Simulation summary

an O vacancy with added N near the interface of SiO2 on Si(001) (model 3) (0.3 Å into the Si from interface 1) was studied in r2SCAN (remark: one site in one model; a metastable level in HSE06; includes a wider rearrangement of the stack; its depth differs with its charge; the same calculation in HSE06 missed its lab check), where its (+1/0) charge transition level above the Si VBM equals 0.33 eV.
Within ωB97M-V with measured sublimation enthalpies and rev-vdW-DF2's formation energy of the solid, the reaction Ti(CH3)Cl3(g) + Si2Cl6(g) + 5 H2(g) → TiSi2(s) + CH4(g) + 9 HCl(g) (remark: this method missed its lab check) is found to have a reaction enthalpy ΔH at T = 298 K of 4.78 eV.
An O atom (bonded to 3 Ga; 3.92 Å from the defect) at an O vacancy holding one H (charge +1; as H on metal; the missing O was bonded to 3 Ga; nearest metals Ga at 1.8 Å, Ga at 2.2 Å, Ga at 2.3 Å, Ga at 3.1 Å and Ga at 3.6 Å) in amorphous Ga2O3 (a-Ga2O3) was studied in r2SCAN (remark: such values missed their lab check; a learned potential made the glass), where its ¹⁷O quadrupolar coupling constant C_Q equals 5.49 MHz and its quadrupolar asymmetry parameter η_Q equals 0.67.
Within r2SCAN+rVV10//rev-vdW-DF2, the Ru(0001) surface step HCOOH(a) → COOH(a) + H(a) (1.9 MeCp/nm² preadsorbed) (A = 1.59 nm²) (remark: not checked against measurements) is found to have a reaction energy E_rxn, non-interacting separate adsorbates of -1.13 eV.
Cu(CH3N(CH3)CH2C(CH3)O)(dmap) adsorbed on Al/Cu-terminated θ-CuAl2(101) (dmap: 1-dimethylamino-2-propoxide) was studied in RPBE//rev-vdW-DF2 (remark: the same calculation in rev-vdW-DF2 missed its lab check; a bond is so stretched that an adsorbate may be little more than its pieces), where its ΔE_f (vs. Cu(s), CH4(g), H2O(g), NH3(g), H2(g)) equals 12.11 eV.
the gas-phase dissociation Mn(SiH3)(CO)4⁺ (rearranged) → Mn(CO)4⁺ + SiH3 was studied in ωB97M-V//ωB97X-D3(BJ) (remark: not checked against measurements; far from the other functionals; a ground state's spin is unsure), where its dissociation energy D_0 equals 1.64 eV.
Within r2SCAN, an O atom (bonded to 1 In and 2 Zn; to 2 In and 2 Zn without the defect; 2.26 Å from the defect) at interstitial H (charge -1; as a hydroxyl; nearest metals Zn at 2.3 Å, In at 2.5 Å, In at 2.7 Å, In at 2.8 Å and In at 2.9 Å) in amorphous In-Zn mixed oxide with a molar In-to-Zn ratio of 2:1 (remark: such values missed their lab check; a learned potential made the glass; it may ionize in a larger cell; metals trap two of the electrons, and in HSE06 such forms are almost never as stable as charge +1) is found to have a ¹⁷O quadrupolar coupling constant C_Q of 4.37 MHz and a quadrupolar asymmetry parameter η_Q of 0.36.
the second transition state in the aqueous cleavage of the Si-Si bond of Si(OH)2-Si on an edge of a ten-atom cage cut from silicon and capped with H, as on a (100) face (a cluster model of silicon) by water (helped by NH3) (3 further explicit waters, etchant at 1 mol/L, associative path; at this point: Si-Si breaks) was studied in B3LYP-D4/C-PCM, where its Si–Si(leaving group) distance equals 2.686 angstrom and its modulus of the imaginary frequency ω_i equals 110 cm-1.
The S-Te pair (SSi–TeSi) in diamond cubic Si (charge-state-specific ground-state geometry) was studied in DD-r2SCAN, where its charge-state +1 relaxation volume, Fermi level pinned to the valence band edge equals 12.3 Å^3, its relaxation volume for q = +1, E_F at the CBM equals 9.5 Å^3, its rate of change of the formation energy with equibiaxial tensile strain in (001), charge +1, Fermi level at the top of the valence band equals -96 meV/%, its strain derivative of the defect formation energy for uniaxial stress along [110] (tensile strain positive), charge state +1, E_F at the VBM, minimum over defect orientations equals -79 meV/% and its maximum strain derivative of the defect formation energy over orientations, uniaxial tension along [110], charge state +1, Fermi level at the VBM equals -11 meV/%.
the first transition state in aqueous cleavage of the Ge-Si bond of GeH(OH)2-SiH3 (cluster model of SiGe) by OH⁻ with N(CH3)4⁺ (3 further explicit waters, etchant at 1 mol/L, its parts already together, associative path; at this point: Ge-O forms and 2 H transfers) was studied in B3LYP-D4/C-PCM, where its interatomic distance r(Ge-Si) for the bond to the departing group equals 2.380 angstrom, its modulus of the imaginary frequency ω_i equals 875 cm-1, its internuclear distance of the nascent Ge–O bond equals 2.462 angstrom and its angle of the bond being formed to the leaving-group bond equals 78 deg.
Within r2SCAN, a single interstitial Rh atom in a-Zr2Al2O7 (defect charge +2, energetically preferred site of each cell, arithmetic mean over cells) (remark: a learned potential made the glass) is found to have a Bader charge on the Rh atom of 0.96 e and a net spin moment of 1 μ_B.
the exit-channel complex of the gas-phase Al(CH3)2Cl + SnCl4 → Al(CH3)Cl2 + Sn(CH3)Cl3 ligand exchange (S = 0) was studied in ωB97X-D3(BJ), where its interatomic distance R(Al-C) for the bond cleaved during the reaction equals 4.02 angstrom, its MBO(Al–C) for the bond broken during the reaction equals 0.00, its interatomic distance R(Sn-Cl) for the bond cleaved during the reaction equals 3.02 angstrom, its MBO(Sn–Cl) for the bond broken during the reaction equals 0.23, its Al-Cl internuclear distance for the bond formed in going from reactants to products equals 2.16 angstrom and its MBO of the Al–Cl bond that forms in the reaction equals 0.93.
an extra C atom in amorphous Ti47N33O20 (mean over cells) was studied in r2SCAN on a learned potential's geometries (remark: a learned potential made the glass; too high, as those sites weren't relaxed in DFT), where its median site-energy offset above the most stable site, excluding it equals 4.00 eV.
Within r2SCAN ΔSCF on r2SCAN+rVV10 geometries, an O atom (bonded to Ru, and to Ti of the surface; one of 2 alike) of intact adsorbed RuO4 on chlorinated rutile TiO2(110), with 2.6 terminal Cl and 2.6 bridging Cl per nm² (surface coverage 0.87 nm⁻²) (remark: its lab check passed, but had no case like this; less sure, as electrons probably drifted into a level that the hole pulls down) is found to have an O 1s BE (vs. E_vac of the adsorbate-free surface, one-point calibration to experiment) of 538.11 eV, a binding energy offset of the oxygen 1s photoemission peak from the substrate's own peak of 1.53 eV and a core-hole screening contribution to the O 1s BE shift relative to the substrate signal of -0.61 eV.
Copper on the zinc site at the undissociated screw dislocation in ZnSe [F-43m, No. 216] (b = 1/2⟨110⟩, ξ ∥ ⟨110⟩, lowest-energy core among those found, 16.0 Å of line per defect) was studied in HSE06 on r2SCAN geometries (remark: the same calculation in r2SCAN missed its lab check in Si), where its E_b to the dislocation (q = -1, E_b > 0 attractive) equals 0.27 eV and its E_b to the dislocation (q = 0, E_b > 0 attractive) equals 0.46 eV.
An O atom (bonded to 2 Ga and 1 Zn; 2.97 Å from the defect) at an O vacancy with one H 3.4 Å away (charge -1; as H on metal; the missing O was bonded to 2 Ga and 2 Zn; the metals nearest to the vacant site are Zn at 1.3 Å, Zn at 1.6 Å, Ga at 2.3 Å, In at 2.8 Å and Ga at 3.2 Å) in a-InGaZnO4 model prepared by cooling at 3 K/ps was studied in HSE06 on r2SCAN geometries (remark: such values missed their lab check; a learned potential made the glass; it may ionize in a larger cell; metals trap two of the electrons, and in HSE06 such forms are almost never as stable as charge +1), where its ¹⁷O quadrupolar coupling constant C_Q equals 4.00 MHz.
Within harmonic transition-state theory on RPBE//rev-vdW-DF2, the reaction HI* → H* + I* on Al-terminated Al3Ta(110) precovered with 6.5 I per nm² (1.4 nm² cell) (remark: the layer has a lower arrangement that the search missed) is found to have a log10(k_f/s⁻¹) at 200 °C of -0.4, a log10(k_f/s⁻¹) at 300 °C of 1.8, a log10(k_f/s⁻¹) at 400 °C of 3.4 and a base-10 logarithm of the reaction probability per incident gas molecule at 300 °C, if not blocked by the layer of -13.5.
The etch step *Ru + *Cl → RuCl(g) (the Ru is an adatom, and takes Cl from the terrace) on RuAl(110) with 1.0 Cl per nm² on its terrace (1.00 nm² cell) was studied in r2SCAN+rVV10 (remark: r2SCAN+rVV10's magnetism here may be an artefact), where its ruthenium-chlorine distance in the transition-state geometry, for the bond that forms equals 2.64 angstrom, its aluminum-chlorine distance in the transition-state geometry, for the bond that breaks equals 2.50 angstrom, its Ru–Cl distance at the saddle point, shorter of two bonds broken by the reaction equals 2.79 angstrom, its Ru-Cl distance at the transition state, a bond that the reaction breaks, longer of two equals 2.79 angstrom and its lower bound on the imaginary frequency of the first-order saddle point equals 102 cm-1.
Within HSE06 on r2SCAN geometries, an O atom (bonded to 4 In; 3.70 Å from the defect) at an O vacancy holding one H (charge +1; as H on metal; the missing O was bonded to 3 In; nearest metals In at 2.1 Å, In at 2.2 Å, In at 2.3 Å, In at 3.1 Å and In at 3.2 Å) in amorphous In2O3 (a-In2O3) (remark: such values missed their lab check; a learned potential made the glass) is found to have a ¹⁷O quadrupolar coupling constant C_Q of -1.99 MHz.
The Sc-W pair (ScHf–WHf) in m-HfO2 (charge +2, spin 1/2, about C1 symmetry, nucleus: O with 3 Hf at 2.03 to 2.16 Å, 2.75 Å from the atom with the most spin) was studied in DD-PBE0 on HSE06 geometries, where its isotropic ¹⁷O HFCC equals -8.92 MHz, its ¹⁷O anisotropic hfi parameter (A∥ − a)/2 equals -10.8 MHz, its electric quadrupole interaction constant eQV_zz/h of O-17 equals -1.34 MHz and its ∫(ρ↑ − ρ↓) dV over the atom's Voronoi cell equals 0.062 electrons.
hydrogen interstitial close to the amorphous Y2O3/amorphous SiO2 interface (a-Y2O3, 5.6 Å from interface 2, bonding 1 O + 1 Y (charge +1) / 4 Y (charge -2)) was studied in HSE06 (remark: one site in one model; the H stays a proton, with its electrons on the stack's own atoms), where its net magnetic moment (spin only) in charge state 0 equals 1 μ_B, its H–O bond length, the shortest bond of the H atom, in charge state 0 equals 0.989 angstrom, its net atomic charge on the H atom from IAO population analysis, charge state 0 equals 0.28 e and its maximum Hirshfeld spin moment on a single atom (Y), charge state 0 equals 0.21 μ_B.
Within RPBE on rescaled r2SCAN geometries, the C-N pair (interstitial C and interstitial N) in Mo [Im-3m] (108-site supercell) (remark: not checked against measurements; the interaction reaches far, so further shells and periodic images may matter; only an order of magnitude, with no vibrational entropy) is found to have an equilibrium log₁₀[c_pair/(c_1 c_2)] in dilute solution at 100 °C (c_1 and c_2 for unpaired atoms, all concentrations per host atom) of 5.2 and an equilibrium log₁₀[c_pair/(c_1 c_2)] in dilute solution at 400 °C (c_1 and c_2 for unpaired atoms, all concentrations per host atom) of 3.2.
Ga-N bond breaking by acid hydrolysis (H3O⁺, aqueous) in the Ga(OH)2(H2O)-NH2 cluster model of GaN (hydrolysis in 1 M etchant with 3 extra explicit solvent waters) was studied in B3LYP-D4/C-PCM (remark: this method missed its lab check; the metal has fewer neighbors than in many solids, so may react far more easily than its film; the metal may hold too few waters; ωB97M-V's barriers on metals are below measured ones), where its Gibbs energy change at 25 °C on going from the structure at the foot of the ωB97M-V barrier to the one at its top equals 60.5 kJ/mol.
Within r2SCAN+rVV10, a polar Pca2_1 Hf0.5Zr0.5O2(001) slab between the Ti faces of two TiC(111) electrodes shorted together (8 cation planes thick, ordered alloy, rock-salt TiC strained to fit the film, abrupt single-domain model, polarization counted from cubic fluorite, polarized from bottom to top, with one O moved from the film's outermost layer into the electrode at the bottom interface, one per 79 Å², neutral cell, planes counted from the interface that the polarization points away from) (remark: not checked against measurements; an electrode reconstructed; the defect may be spread over several sites; the film became distorted at an interface) is found to have an out-of-plane polar displacement of cations relative to anions in cation layer 2 of 0.23 angstrom, an out-of-plane polar displacement of cations relative to anions in cation layer 3 of 0.25 angstrom, an out-of-plane polar displacement of cations relative to anions in cation layer 4 of 0.25 angstrom, an out-of-plane polar displacement of cations relative to anions in cation layer 5 of 0.25 angstrom, an out-of-plane polar displacement of cations relative to anions in cation layer 6 of 0.25 angstrom and an out-of-plane polar displacement of cations relative to anions in cation layer 7 of 0.16 angstrom.
the reaction ZrCpCl3* + SiCl3* → ZrCpCl2* + SiCl4* on Si-terminated ZrSi2(021) (axes c < a < b) was studied in harmonic transition-state theory on RPBE//rev-vdW-DF2 (remark: only an estimate, as no saddle converged; further bonds break past the saddle), where its log10 of the forward rate constant in site⁻¹ s⁻¹ at 200 °C and unit coverages equals 1.6, its log10 of the forward rate constant in site⁻¹ s⁻¹ at 300 °C and unit coverages equals 3.5, its log10 of the forward rate constant in site⁻¹ s⁻¹ at 400 °C and unit coverages equals 4.8 and its common logarithm of the rate constant of the back reaction in s⁻¹ per site, at 300 °C and unit coverages equals 6.0.
The etch step (*NH)(*O)2SiF + HF(g) + NH3(g) → (*NH)(*O)SiF2 + *OH + NH3(g) (HF breaking the Si-O back bond, with NH3 as the proton's relay; NH in place of one of the site's O neighbours) on SiO2(101) surface in the α-cristobalite phase with a silanol number of 4.9 OH/nm² (single silanols) (in-plane cell area of 1.63 nm²) was studied in transition-state theory on HSE06-D3(BJ)//r2SCAN+rVV10 (remark: r2SCAN+rVV10 missed its lab check on barriers; a barrierless path may exist; a proton is already shared or passed in the adsorbed state; the products lie above the transition state; the saddle may be that of another motion), where its base-10 logarithm of the first-order rate constant in s⁻¹ for reaction of the adsorbed reactant at 25 °C equals -7.4, its base-10 logarithm of the first-order rate constant in s⁻¹ for reaction of the adsorbed reactant at 250 °C equals 1.6 and its base-10 logarithm of the first-order rate constant in s⁻¹ for reaction of the adsorbed reactant at 600 °C equals 6.5.
Within harmonic transition-state theory on r2SCAN+rVV10//rev-vdW-DF2, TaI* dissociation to Ta* + I* on Si-precovered (15.7 nm⁻²) Si-terminated TaSi2(10-12) (A = 1.53 nm²) (remark: the same calculation in rev-vdW-DF2 missed its lab check on clean surfaces' barriers; the surface itself rearranges; the layer rearranges into a lower form than its reference; an adsorbed state may be short-lived; counts from the reactant's rearranged layer; the top may be too high, as its layer is in a higher form than the reactant's; the layer is metastable) is found to have a common logarithm of the rate constant of the back reaction in s⁻¹ per site, at 300 °C and unit coverages of 9.6.
P42/nmc-phase ZrO2 whose cation sites are 6.25% Tm and whose O sites are 1.56% vacant, the vacancies compensating the dopant (zero pressure, one Zr30Tm2O63 SQS) was studied in HSE06 (remark: the same calculation in r2SCAN+rVV10 missed its lab check), where its orientationally averaged static dielectric constant, clamped cell equals 43.4, its smallest principal component of the clamped static dielectric tensor equals 20.7, its intermediate principal value of the clamped static dielectric tensor equals 53.5 and its largest principal static relative permittivity ε^S equals 55.8.
Within TASK, N on O's site near the interface of amorphous HfO2 on amorphous InGa3Zn2O8 (1.9 Å into the amorphous HfO2 from interface 1, at a site bonded to 3 Hf + 1 Zn) (remark: one site in one model; a metastable level in HSE06; includes a wider rearrangement of the stack; the same calculation in HSE06 missed its lab check) is found to have a Fermi level above the amorphous InGa3Zn2O8 VBM at which charge states +2 and +1 have equal formation energy of 1.42 eV and a Fermi level above the amorphous InGa3Zn2O8 VBM at which charge states +1 and 0 have equal formation energy of 1.94 eV.
a short-circuited Pt(111)/wurtzite Al0.67Sc0.33N(0001)/Pt(111) capacitor (8 cation planes thick, ordered alloy with zigzag chains of the rarer cation, fcc Pt strained to fit the film, abrupt single-domain model, with 1 N removed and 1 O added for each outermost cation at its top interface) was studied in TASK on r2SCAN+rVV10 geometries (remark: not checked against measurements; a band edge is near the Fermi level in r2SCAN+rVV10, so carriers may spill into the film), where its difference in average electron barrier height of the two interfaces (polarization up minus down) equals -1.40 eV.
Within PBEsol on HSE06 geometries, the Ca-H pair (Ca_Ga–H_i) in wurtzite GaN [P63mc, No. 186] (charge +1, spin 1/2, about C1 symmetry, nucleus: Ga with 4 N at 1.92 to 1.96 Å, 1.96 Å from the atom with the most spin) (remark: the isotropic part lacks core polarization) is found to have an isotropic hyperfine parameter a(⁶⁹Ga) of -53.5 MHz and a ⁶⁹Ga anisotropic hyperfine parameter b (A∥ = a + 2b) of 2.45 MHz.
the reaction Si(SiH3)(OH)2-SiH3 + OH⁻ (Si-Si cleavage, aqueous, Si cluster model) (associative pathway, 6 additional explicit waters, etchant concentration 1 mol/L) was studied in LC-ωPBE-D3(BJ)/SMD//B3LYP-D4 (remark: this method missed its lab check), where its Gibbs free energy of the reactant complex relative to the separated reactants at 25 °C equals -21.6 kJ/mol, its ΔG_TS1 vs. isolated reactants (Si–O bond making plus 2 H transfers, T = 25 °C) equals 30.8 kJ/mol, its free-energy difference at 25 °C (first intermediate, an adduct, minus separated reactants) equals 15.8 kJ/mol, its Gibbs free energy of TS2 (Si–Si bond cleavage) relative to the separated reactants at 25 °C equals 26.5 kJ/mol, its ΔG(IM2) relative to isolated reactants (bond cleaved, new group on central atom, T = 25 °C) equals -2.5 kJ/mol and its Gibbs energy ΔG of transition state 3 (hydrogen transfer step) with respect to infinitely separated reactants at 25 °C equals -1.5 kJ/mol.